First-principles data

MnP-type IrSi [Pnma]; MACE-MPA-0 (machine-learned potential); E_form: -0.71 eV atom⁻¹ [experimental value: formation enthalpy -134 kJ/mol, or -0.694 eV/atom (298 K)]
SrAl2SnO6 [P4/mmm, #123]; PBEsol (remark: doubtful: it includes the strain energy of another functional's geometry); E_form: -2.55 eV atom⁻¹
In4Al2P3As3 [Pmm2, #25]; PET-OMat-S (machine-learned potential); E_form: -0.32 eV atom⁻¹
Zr3SiO8 [Amm2, #38]; PW91 (remark: doubtful: it includes the strain energy of another functional's geometry); E_form: -3.23 eV atom⁻¹
TiZrGeSi3 [C222]; PBEsol; E_form: -0.61 eV atom⁻¹
AgCu3O2 [R-3m]; MACE-MPA-0 (machine-learned potential); E_form: -0.44 eV atom⁻¹
Tm2Fe3RuGe4 [P-4m2, #115]; PBE; E_form: -0.47 eV atom⁻¹
TaNbO4 [P-421m]; LAK (remark: doubtful: it includes the strain energy of another functional's geometry); E_form: -2.79 eV atom⁻¹
In2PSb [P-4m2, #115]; PBEsol; E_form: -0.09 eV atom⁻¹
Ta2Al3C4 [P63/mmc, #194]; PBE; E_form: -0.31 eV atom⁻¹
In2TeSe [R3m, #160]; optB88-vdW; E_form: -0.39 eV atom⁻¹
HgCdSe2 [P3m1, #156]; PBE+D3(BJ); E_form: -0.35 eV atom⁻¹
Sr2SiCO6 [R32, #155]; PBE; E_form: -2.49 eV atom⁻¹
ZrSn3O8 [P2, #3]; MACE-MPA-0 (machine-learned potential); E_form: -2.21 eV atom⁻¹
SiGe [P3m1, #156]; PBEsol; E_form: 0.03 eV atom⁻¹
SrZnAl2As [P3m1]; MACE-MPA-0 (machine-learned potential); E_form: -0.30 eV atom⁻¹
CdHg2STe2 [P3m1, #156]; PBEsol; E_form: -0.21 eV atom⁻¹
scheelite-type hafnium germanate; SevenNet-0+D3(BJ) (machine-learned potential); E_form: -2.74 eV atom⁻¹
MoWSe2Te2 [P3m1, #156]; PBE (remark: doubtful: it includes the strain energy of another functional's geometry); E_form: -0.31 eV atom⁻¹
BaSrHf2O6 [P4/mmm, #123]; PBEsol; E_form: -3.50 eV atom⁻¹
Zr2Ti2Si3Ge [Pm]; PBE; E_form: -0.78 eV atom⁻¹
LiPbTiH6 [P42/mmc, #131]; vdW-DF-cx (remark: doubtful: it includes the strain energy of another functional's geometry); E_form: 0.15 eV atom⁻¹
gold(I) sulfate [Fddd, #70]; PBE+D3(BJ) (remark: doubtful); E_form: -0.61 eV atom⁻¹
Co2Ni2Al3 [R-3m, #166]; PBEsol; E_form: -0.09 eV atom⁻¹